compound  space group  system  theory  remark  principal ¹¹⁵In hyperfine value (smallest in size) [MHz]  principal ¹¹⁵In hyperfine value (middle in size) [MHz]  principal ¹¹⁵In hyperfine value (largest in size) [MHz]
bixbyite In2O3  Ia-3  Mg on In's site next to N on O's site, charge +2, spin 1, on the In site with 6 O at a mean 2.19 Å, about C1 symmetry, nucleus: In with 5 O at 2.10 to 2.17 Å, 3.47 Å from the atom with the most spin  hybrid DFT (HSE06)  the isotropic part lacks core polarization  1.75  2.25  7.84